{"compound": "cubic Co", "space_group": "Fm-3m", "system": "[010] step on the (100) surface, vicinal model: unreconstructed (301), single-height steps, terrace width = 5.2 Å", "method": "LDA on rescaled PBEsol geometries", "remark": "such dipoles came out smaller than the few measured ones", "electric dipole moment of one repeat length of step (positive for work function change ΔΦ < 0) [D]": 0.158}
{"compound": "cubic Pt", "space_group": "Fm-3m", "system": "[010] step on the (100) surface, vicinal model: unreconstructed (301), single-height steps, terrace width = 5.9 Å", "method": "r2SCAN+rVV10 on rescaled PBEsol geometries", "remark": "such dipoles came out smaller than the few measured ones", "electric dipole moment of one repeat length of step (positive for work function change ΔΦ < 0) [D]": 0.178}